We ran DFT (r2SCAN) on interstitial Pt in 4H-SiC [P63mc] (4H polytype, charge -2) (remark: such values missed their lab check) and found that its carbon 1s initial-state chemical shift in binding energy, referenced to the perfect lattice and averaged over the 2 atoms in the higher-valued of 2 distinct sets lying 3.3 Å from the centre of the defect is -0.53 eV and its initial-state C 1s BE shift vs. pristine bulk (one atom, 4.7 Å from defect center) is -0.96 eV.